AlAs:C (F-43m, N_C = 3.4×10²⁰ cm⁻³, 1.56% of Al sites), periodic dopants in charge state q = 0, undoped lattice parameters from r2SCAN, w/o SOC / r2SCAN (remark: not checked against measurements) / energy shift of the top of the valence band on doping, with the cores of the host atoms lined up 0.011 eV / unfolded spectral weight of the valence band maximum 99 % / carbon character of the valence band edge 0.2 % / energy of the minority-spin valence band edge relative to the majority-spin edge 0.005 eV / energy shift of the bottom of the conduction band on doping, with the cores of the host atoms lined up -0.010 eV / Bloch character retained by the conduction band edge 96 %
Si-doped InAlP2 (P4̅m2), 1.56% Si_P, 3.4×10²⁰ cm⁻³, ordered alloy, periodic dopants in charge state q = 0, undoped lattice parameters from r2SCAN, w/o SOC / TASK on r2SCAN geometries (remark: not checked against measurements) / energy shift of the top of the valence band on doping, with the cores of the host atoms lined up 0.044 eV / unfolded spectral weight of the valence band maximum 78 % / silicon character of the valence band edge 4.9 % / energy of the minority-spin valence band edge relative to the majority-spin edge -0.069 eV / energy shift of the bottom of the conduction band on doping, with the cores of the host atoms lined up 0.007 eV / Bloch character retained by the conduction band edge 100 %
diamond (Fd-3m) with 1.56% of the C atoms replaced by Ge (2.8×10²¹ cm⁻³), periodic dopants in charge state q = 0, undoped lattice parameters from r2SCAN, w/o SOC / LAK on r2SCAN geometries (remark: not checked against measurements) / energy shift of the top of the valence band on doping, with the cores of the host atoms lined up 0.231 eV / unfolded spectral weight of the valence band maximum 89 % / germanium character of the valence band edge 6.2 % / energy shift of the bottom of the conduction band on doping, with the cores of the host atoms lined up -0.020 eV / Bloch character retained by the conduction band edge 95 % / Ge-projected weight of the conduction-band edge 3.5 %
rhombohedral InGaZnO4 (R3m) with Tl substituting for 11.1% of the Zn (1.4×10²¹ dopants per cm³), host crystal with unmixed Ga and Zn layers at its undoped r2SCAN lattice constants, regularly spaced neutral dopants, without spin-orbit effects / LAK on r2SCAN geometries (remark: not checked against measurements) / energy shift of the top of the valence band on doping, with the cores of the host atoms lined up -0.097 eV / unfolded spectral weight of the valence band maximum 92 % / thallium character of the valence band edge 0.7 % / energy shift of the bottom of the conduction band on doping, with the cores of the host atoms lined up -0.310 eV / Bloch character retained by the conduction band edge 89 % / Tl-projected weight of the conduction-band edge 12 %